First-principles data

DFT (r2SCAN) predicts that tetragonal Y₂Pt₄InAl₃ (P-4m2) has a hyperbolic bandwidth of 0.00 eV and a ⟨ε_2^inter⟩ (800–2500 nm) of 48. DFT (r2SCAN) gives tetragonal Sr₂ScPt₄Sn₃ (P-4m2) a hyperbolic bandwidth of 0.00 eV and a ⟨ε_2^inter⟩ (800–2500 nm) of 36. DFT (r2SCAN) predicts that hexagonal Lu₅Ni₁₉B₆ (P6/mmm) has a hyperbolic bandwidth of 0.00 eV and a ⟨ε_2^inter⟩ (800–2500 nm) of 46. DFT (r2SCAN) gives tetragonal TaNi₇As₂ (I4/mmm) a hyperbolic bandwidth of 0.00 eV and a ⟨ε_2^inter⟩ (800–2500 nm) of 49. DFT (r2SCAN) gives tetragonal Rh₂AuBe₃ (P4/mmm) a hyperbolic bandwidth of 0.00 eV and a ⟨ε_2^inter⟩ (800–2500 nm) of 31. DFT (r2SCAN) predicts that orthorhombic NiPd (Cmcm) has a hyperbolic bandwidth of 0.00 eV and a ⟨ε_2^inter⟩ (800–2500 nm) of 51. r2SCAN+rVV10 predicts that monoclinic GeTeSe (C2/m) has a hyperbolic bandwidth of 0.47 eV and a ⟨ε_2^inter⟩ (800–2500 nm) of 2.4. DFT (r2SCAN) predicts that tetragonal La₂RhPd₃Ga₄ (P-4m2) has a hyperbolic bandwidth of 0.00 eV and a ⟨ε_2^inter⟩ (800–2500 nm) of 43. DFT (r2SCAN) gives monoclinic CuAgAl (P2₁/m) a hyperbolic bandwidth of 0.00 eV and a ⟨ε_2^inter⟩ (800–2500 nm) of 26. DFT (r2SCAN) gives monoclinic PtIn₅ (P2₁/m) a hyperbolic bandwidth of 0.00 eV and a ⟨ε_2^inter⟩ (800–2500 nm) of 76. DFT (r2SCAN) gives orthorhombic Pd₂Pt₇GaSb₂ (Cmmm) a hyperbolic bandwidth of 0.00 eV and a ⟨ε_2^inter⟩ (800–2500 nm) of 41. DFT (r2SCAN) predicts that rhombohedral Ba₃Pt₇Au₂ (R-3m) has a hyperbolic bandwidth of 0.00 eV and a ⟨ε_2^inter⟩ (800–2500 nm) of 24.